O-deficient, Eu-doped monoclinic HfO2 (P21/c), 12.5% of cation sites holding Eu and 3.12% of O sites empty for charge neutrality, stress-free, one quasi-random Hf28Eu4O62 cell / HSE06 on r2SCAN+rVV10 geometries (remark: not checked against measurements; 4f levels left out) / offset of the highest occupied level from that of the polar Pca2_1 phase, aligned at the anions: -0.01 eV / conduction-band offset relative to the polar Pca21 phase (anion-aligned): -0.05 eV
orthorhombic antipolar HfO2 (space group No. 61, Pbca) containing sodium on 6.25% of its cation sites and charge-balancing oxygen vacancies on 4.69% of its O sites, stress-free, one quasi-random Hf30Na2O61 cell / HSE06 on r2SCAN+rVV10 geometries (remark: not checked against measurements) / offset of the highest occupied level from that of the polar Pca2_1 phase, aligned at the anions: -0.12 eV / conduction-band offset relative to the polar Pca21 phase (anion-aligned): -0.05 eV
antipolar orthorhombic (Pbca) Hf0.5Zr0.5O2 with Ga on 3.12% of the cation sites and P on 3.12% of the cation sites, stress-free, one quasi-random Hf15Zr15GaPO64 cell / HSE06 on r2SCAN+rVV10 geometries (remark: not checked against measurements) / offset of the highest occupied level from that of the polar Pca2_1 phase, aligned at the anions: -0.03 eV / conduction-band offset relative to the polar Pca21 phase (anion-aligned): -0.13 eV
monoclinic (P21/c) Hf0.5Zr0.5O2 with Tm on 12.5% of the cation sites and compensating vacancies on 3.12% of the O sites, stress-free, one quasi-random Hf14Zr14Tm4O62 cell / HSE06 on r2SCAN+rVV10 geometries (remark: not checked against measurements; 4f levels left out) / offset of the highest occupied level from that of the polar Pca2_1 phase, aligned at the anions: -0.03 eV / conduction-band offset relative to the polar Pca21 phase (anion-aligned): -0.23 eV
non-polar orthorhombic (Pbcn) HfO2 with S on 6.25% of the anion sites, stress-free, Hf32O60S4 cell / HSE06 on r2SCAN+rVV10 geometries (remark: not checked against measurements) / offset of the highest occupied level from that of the polar Pca2_1 phase, aligned at the anions: -0.47 eV / conduction-band offset relative to the polar Pca21 phase (anion-aligned): 0.23 eV
O-deficient, La-doped monoclinic Hf0.25Zr0.75O2 (P21/c), 6.25% of cation sites holding La and 1.56% of O sites empty for charge neutrality, stress-free, one quasi-random Zr23Hf7La2O63 cell / HSE06 on r2SCAN+rVV10 geometries (remark: not checked against measurements) / offset of the highest occupied level from that of the polar Pca2_1 phase, aligned at the anions: -0.03 eV / conduction-band offset relative to the polar Pca21 phase (anion-aligned): -0.03 eV
antipolar o-ZrO2 (Pbca) with 9.38% of cation sites occupied by Sc and 9.38% by V, stress-free, one quasi-random Zr26Sc3V3O64 cell / HSE06 on r2SCAN+rVV10 geometries (remark: not checked against measurements) / offset of the highest occupied level from that of the polar Pca2_1 phase, aligned at the anions: -0.04 eV / conduction-band offset relative to the polar Pca21 phase (anion-aligned): -0.04 eV
Sc-W co-doped Pbcn HfO2 (6.25 cat.% Sc, 3.12 cat.% W), stress-free, one quasi-random Hf29Sc2WO64 cell / HSE06 on r2SCAN+rVV10 geometries (remark: not checked against measurements) / offset of the highest occupied level from that of the polar Pca2_1 phase, aligned at the anions: -0.36 eV / conduction-band offset relative to the polar Pca21 phase (anion-aligned): 0.19 eV